rhombohedral SbGa4PAs4 in R3m by r2SCAN meta-GGA => DOS within ~0.2 eV of EF 0.296 states/eV per atom
Sc3Pd4Zn2 in C2/m by r2SCAN meta-GGA => DOS within ~0.2 eV of EF 0.472 states/eV per atom, G_VRH 36.13 GPa, modulus of elasticity (Hill average) 98.06 GPa, isotropic Poisson ratio (VRH) 0.357, aggregate compressional wave velocity VP 4.629 km s⁻¹, transverse wave speed cT in a polycrystalline solid 2.183 km s⁻¹
orthorhombic In2SnGeP4 in Fmm2, (001)-plane biaxial strain: +1.5% by DFT-LDA => DOS within ~0.2 eV of EF 0.119 states/eV per atom
TiHfTaSe6 in P3m1 by rVV10 => DOS within ~0.2 eV of EF 0.402 states/eV per atom, G_VRH 24.54 GPa, modulus of elasticity (Hill average) 60.75 GPa, elastic tensor component C11 112.2 GPa, elastic tensor component C12 25.80 GPa, elastic tensor component C13 13.77 GPa
tetragonal Ni2B (dinickel boride) in I4/mcm by SCAN+rVV10 => DOS within ~0.2 eV of EF 0.577 states/eV per atom
L10 AuCu in P4/mmm, -4.5% biaxial strain in the (100) plane by optB88-vdW => DOS within ~0.2 eV of EF 0.268 states/eV per atom, ⟨vF⟩ 11.65 10⁵ m/s, mean in-plane normal stress in the tension-positive convention -2.992 GPa
Ni3CuInBi in P-6m2 by HSE06 hybrid DFT => DOS within ~0.2 eV of EF 0.312 states/eV per atom
monoclinic Au5Co in C2/m by r2SCAN meta-GGA => DOS within ~0.2 eV of EF 0.415 states/eV per atom, spin polarisation of the electronic states near the Fermi level -35.59 %, max. atomic spin moment ms 2.164 μB
cubic Ru3HfC in Pm-3m by HSE06 hybrid DFT => DOS within ~0.2 eV of EF 0.180 states/eV per atom
tetragonal Cr5Te4 in I4/m by r2SCAN meta-GGA (remark: doubtful) => DOS within ~0.2 eV of EF 0.529 states/eV per atom, spin polarisation of the electronic states near the Fermi level -29.18 %, max. atomic spin moment ms 2.408 μB
tetragonal Co5FeGe2 in I4/mmm by WC => DOS within ~0.2 eV of EF 1.075 states/eV per atom, spin polarisation of the electronic states near the Fermi level -55.38 %, max. atomic spin moment ms 2.734 μB
monoclinic AlNi4Ca4 in C2/m, (010)-plane biaxial strain: +0.75% by r2SCAN+rVV10 => DOS within ~0.2 eV of EF 0.488 states/eV per atom, E_strained − E_unstrained 0.779 meV per atom, mean in-plane normal stress in the tension-positive convention 0.786 GPa
trigonal AlCs2F6 in P-3m1, P = 15 GPa by DFT-LDA => DOS within ~0.2 eV of EF 0.872 states/eV per atom
cubic NiMnFe2 in Fm-3m, keeping the Fe2MnPt lattice by revTPSS => DOS within ~0.2 eV of EF 1.126 states/eV per atom, ⟨vF⟩ 2.412 10⁵ m/s, spin polarisation of the electronic states near the Fermi level -60.73 %, max. atomic spin moment ms 3.037 μB
IrRuZnGa in F-43m, +2% biaxial strain in the (110) plane by DFT-LDA => DOS within ~0.2 eV of EF 0.973 states/eV per atom, ⟨vF⟩ 4.193 10⁵ m/s
β-MoB in Cmcm, -1.6% uniaxial strain along [010] by r2SCAN+D3(BJ)-ATM (remark: doubtful: the k-mesh, or the interpolation on it, may be too coarse) => DOS within ~0.2 eV of EF 0.411 states/eV per atom, ⟨vF⟩ 6.097 10⁵ m/s
ZrGaMg2 in I4/mmm by r2SCAN meta-GGA => DOS within ~0.2 eV of EF 0.887 states/eV per atom, ⟨vF⟩ 3.641 10⁵ m/s
VNiSi in P-62m by DFT (PBEsol) (remark: not the ground state) => DOS within ~0.2 eV of EF 0.952 states/eV per atom, spin polarisation of the electronic states near the Fermi level 16.99 %, G_VRH 117.1 GPa, modulus of elasticity (Hill average) 296.3 GPa, max. atomic spin moment ms 0.406 μB, relative total energy (Pnma phase taken as zero) 38.69 meV per atom
hexagonal InCdLa in P63mc by HSE06 hybrid DFT => DOS within ~0.2 eV of EF 0.112 states/eV per atom
tetragonal Pt4W in I4/m, (110)-plane biaxial strain: +2.4%, cell clamped out of plane by DFT-LDA => DOS within ~0.2 eV of EF 0.913 states/eV per atom
HfFeBC in P4/nmm, +4.5% biaxial strain in the (001) plane, other dimensions held by OFR2 (remark: not the ground state) => DOS within ~0.2 eV of EF 0.325 states/eV per atom, spin polarisation of the electronic states near the Fermi level -43.04 %, max. atomic spin moment ms 1.506 μB
cubic SnInCu in F-43m by LAK => DOS within ~0.2 eV of EF 0.350 states/eV per atom, ⟨vF⟩ 11.52 10⁵ m/s
WPd8 in I4/mmm by DFT (PBEsol) => DOS within ~0.2 eV of EF 0.769 states/eV per atom, G_VRH 82.06 GPa, modulus of elasticity (Hill average) 219.2 GPa, elastic tensor component C11 350.0 GPa, elastic tensor component C12 128.4 GPa, elastic tensor component C13 188.9 GPa
rhombohedral ZnSnHg3Te5 in R3m by DFT (PBEsol) (remark: doubtful) => DOS within ~0.2 eV of EF 0.311 states/eV per atom